With r²SCAN, we obtain for hexagonal Pd3Cu3Ag [P63/m, No. 176] an ε_2^inter(3 eV) of 11 and an ε_2^inter(5 eV) of 5.4.